r2SCAN run on NbAu₃ (201) in Pmmn finished: workfunction = 4.9 eV
r2SCAN run on Pd13Al2 in C2/m, (010) surface finished: workfunction = 4.9 eV
r2SCAN run on Hf₂TiN₂ (001) in Immm finished: workfunction = 3.6 eV
r2SCAN run on Sc₄Bi₃Te (201) in Cmmm finished: workfunction = 3.8 eV
r2SCAN run on Zr2Fe3Ge in P63/mmc, (11-20) surface finished: workfunction = 4.0 eV
PBEsol run on Nb₃NiSi₃ (001) in C2/m, spin-unpolarized finished: workfunction = 4.4 eV
r2SCAN+rVV10 run on InSnTe2 in R-3m, (10-17) surface finished: workfunction = 4.4 eV
r2SCAN run on Ti₄Ta₂Nb₅ (014̄) in P1̄ finished: workfunction = 4.5 eV